- tetragonal calcium gold germanide CaAu3Ge in I4mm, no. 107: DFT (r2SCAN) mean interband ε2 from 800 to 2500 nm 21
- orthorhombic intermetallic CaGa2Al in Cmcm, no. 63: DFT (r2SCAN) mean interband ε2 from 800 to 2500 nm 40
- Zr2GaN in P63/mmc: DFT (r2SCAN) mean interband ε2 from 800 to 2500 nm 26
- tetragonal cerium scandium antimonide CeScSb in I4/mmm, no. 139: r2SCAN+rVV10 mean interband ε2 from 800 to 2500 nm 17
- tetragonal intermetallic TiRhAu2 in P4/nmm, no. 129: DFT (r2SCAN) mean interband ε2 from 800 to 2500 nm 32
- tetragonal intermetallic LaRhAg2 in I4/mmm, no. 139: DFT (r2SCAN) mean interband ε2 from 800 to 2500 nm 14
- tetragonal yttrium nickel antimonide YNi2Sb2 in P4/nmm, no. 129: DFT (r2SCAN) mean interband ε2 from 800 to 2500 nm 33
- tetragonal intermetallic Ti4Mn5Al in P4/mmm, no. 123: DFT (r2SCAN) mean interband ε2 from 800 to 2500 nm 41
- tetragonal N1 Ni1 Si1 Y1 in P4/nmm, no. 129: DFT (r2SCAN) mean interband ε2 from 800 to 2500 nm 16
- orthorhombic Ca7 Ge2 N2 Sn1 in Cmmm, no. 65: DFT (r2SCAN) mean interband ε2 from 800 to 2500 nm 5.7
- orthorhombic barium silver germanide BaAgGe in Pmma, no. 51: DFT (r2SCAN) mean interband ε2 from 800 to 2500 nm 13
- monoclinic hafnium zirconium nickel silicide HfZrNiSi2 in C2/m, no. 12: DFT (r2SCAN) mean interband ε2 from 800 to 2500 nm 27
- rhombohedral lanthanum iridium sulfide La2IrS in R-3m, no. 166: r2SCAN+rVV10 mean interband ε2 from 800 to 2500 nm 6.4
- monoclinic La3 O1 P1 Sb1 in P2_1/m, no. 11: r2SCAN+rVV10 mean interband ε2 from 800 to 2500 nm 5.5
- orthorhombic titanium nickel carbide Ti2NiC in Cmcm, no. 63: DFT (r2SCAN) mean interband ε2 from 800 to 2500 nm 19
- rhombohedral intermetallic IrCu3 in R-3m, no. 166: DFT (r2SCAN) mean interband ε2 from 800 to 2500 nm 35
- tetragonal intermetallic TaCu5Au4 in P4/mmm, no. 123: DFT (r2SCAN) mean interband ε2 from 800 to 2500 nm 48
- orthorhombic calcium palladium germanide Ca3Pd2Ge3 in Cmcm, no. 63: DFT (r2SCAN) mean interband ε2 from 800 to 2500 nm 25
- hexagonal intermetallic Sc2PtAl3 in P6_3/mmc, no. 194: DFT (r2SCAN) mean interband ε2 from 800 to 2500 nm 35
- orthorhombic lanthanum palladium silicide La2PdSi3 in Fmmm, no. 69: DFT (r2SCAN) mean interband ε2 from 800 to 2500 nm 20
- SrCaZn in I4mm: DFT (r2SCAN) mean interband ε2 from 800 to 2500 nm 25
- tetragonal lanthanum palladium antimonide LaPd2Sb2 in P4/nmm, no. 129: DFT (r2SCAN) mean interband ε2 from 800 to 2500 nm 31
- orthorhombic intermetallic MgHf3Zn4 in Pmmm, no. 47: DFT (r2SCAN) mean interband ε2 from 800 to 2500 nm 35
- rhombohedral intermetallic La2NiIr3 in R-3m, no. 166: DFT (r2SCAN) mean interband ε2 from 800 to 2500 nm 52
- trigonal intermetallic CoAu3Al6 in P3m1, no. 156: DFT (r2SCAN) mean interband ε2 from 800 to 2500 nm 21
- MnNi2PdN in P4/mmm: DFT (r2SCAN) mean interband ε2 from 800 to 2500 nm 25
- tetragonal B1 Ba1 Ge1 Ir2 in I4mm, no. 107: DFT (r2SCAN) mean interband ε2 from 800 to 2500 nm 14
- Ti3FeB7 in Cmcm: DFT (r2SCAN) mean interband ε2 from 800 to 2500 nm 33
- tetragonal intermetallic MgAg12In3 in P4/mmm, no. 123: DFT (r2SCAN) mean interband ε2 from 800 to 2500 nm 24
- tetragonal intermetallic SrGaAl in P4/nmm, no. 129: DFT (r2SCAN) mean interband ε2 from 800 to 2500 nm 13
- Zr6CuZn5 in Immm: DFT (r2SCAN) mean interband ε2 from 800 to 2500 nm 30
- orthorhombic intermetallic Pd4GaBi in Pmna, no. 53: DFT (r2SCAN) mean interband ε2 from 800 to 2500 nm 48